According to HSE06+D3(BJ), VWSe3Te [P3m1] (remark: without LO-TO splitting) has a highest-frequency Γ mode without LO–TO splitting of 380 1/cm. According to DFT-HSE06, ScZr2N3 [P-3m1] (remark: without LO-TO splitting) has a highest-frequency Γ mode without LO–TO splitting of 551 1/cm. According to DFT-PBEsol, vacancy-ordered double perovskite Rb2SnBr6 [Fm-3m] (remark: without LO-TO splitting) has a highest-frequency Γ mode without LO–TO splitting of 211 1/cm. According to DFT-HSE06, SnGeSi [C2/m] (-1.6% biaxial strain in the (100) plane) (remark: without LO-TO splitting) has a highest-frequency Γ mode without LO–TO splitting of 460 1/cm. At the PBEsol+D3(BJ) level, GaAl3AsSb3 [P3m1] (-1.2% uniaxial strain along [0001]) (remark: without LO-TO splitting) shows a highest-frequency Γ mode without LO–TO splitting of 365 1/cm. According to DFT-r2SCAN, In3AuSb4 [I-42m] (on the lattice of In3GaSb4) (remark: without LO-TO splitting) has a highest-frequency Γ mode without LO–TO splitting of 168 1/cm. At the DFT-HSE06 level, AgCuCdSiSe4 [I-4] (+1.2% uniaxial strain along [110]) (remark: without LO-TO splitting) shows a highest-frequency Γ mode without LO–TO splitting of 412 1/cm. According to PET-OMat-S (machine-learned potential), Ge4Si3C [Pm] (-2.4% biaxial strain in the (100) plane) (remark: without LO-TO splitting) has a highest-frequency Γ mode without LO–TO splitting of 581 1/cm. At the DFT-PBEsol level, TlCu3O2 [P2] (at 5 GPa) (remark: without LO-TO splitting) shows a highest-frequency Γ mode without LO–TO splitting of 709 1/cm. At the HISS level, SrZn5 [P6/mmm] (remark: without LO-TO splitting) shows a highest-frequency Γ mode without LO–TO splitting of 211 1/cm. At the DFT-r2SCAN level, SnSiO3 [R-3] (remark: without LO-TO splitting) shows a highest-frequency Γ mode without LO–TO splitting of 807 1/cm. According to optB88-vdW, fluorite-type PtSn2 (remark: without LO-TO splitting) has a highest-frequency Γ mode without LO–TO splitting of 128 1/cm. According to DFT-r2SCAN, LiGdPtGe2 [I-4m2] (remark: without LO-TO splitting) has a highest-frequency Γ mode without LO–TO splitting of 418 1/cm. At the DFT-r2SCAN level, MgZn2P2 [P-3m1] (remark: without LO-TO splitting) shows a highest-frequency Γ mode without LO–TO splitting of 302 1/cm. At the DFT (LDA) level, Pb2Zn2Se3Te [R3m] (remark: without LO-TO splitting) shows a highest-frequency Γ mode without LO–TO splitting of 218 1/cm. According to HSE06+D3(BJ), As2OSeS [P1] (remark: without LO-TO splitting) has a highest-frequency Γ mode without LO–TO splitting of 757 1/cm. At the DFT-HSE06 level, CrB-type ScSi (remark: without LO-TO splitting) shows a highest-frequency Γ mode without LO–TO splitting of 401 1/cm. At the DFT-PBEsol level, TaRuP [F-43m] (remark: without LO-TO splitting) shows a highest-frequency Γ mode without LO–TO splitting of 289 1/cm. According to DFT-PBEsol, In6WO12 [R-3] (-2.4% uniaxial strain along [0001]) (remark: without LO-TO splitting) has a highest-frequency Γ mode without LO–TO splitting of 818 1/cm. At the PET-OMAD-S (machine-learned potential) level, Sr2CdSi [Amm2] (remark: without LO-TO splitting) shows a highest-frequency Γ mode without LO–TO splitting of 231 1/cm. At the DFT-r2SCAN level, AlTaO4 [F-43m] (remark: without LO-TO splitting) shows a highest-frequency Γ mode without LO–TO splitting of 1067 1/cm. According to EAM (force field), W4Mo [Fmmm] (+2.4% uniaxial strain along [010]) (remark: without LO-TO splitting) has a highest-frequency Γ mode without LO–TO splitting of 256 1/cm. According to PET-OMat-S (machine-learned potential), SrCa3S4 [P4/mmm] (+1.5% uniaxial strain along [110]) (remark: without LO-TO splitting) has a highest-frequency Γ mode without LO–TO splitting of 282 1/cm. According to DFT-PBEsol, CsKSe6At2 [R3] (remark: without LO-TO splitting) has a highest-frequency Γ mode without LO–TO splitting of 256 1/cm.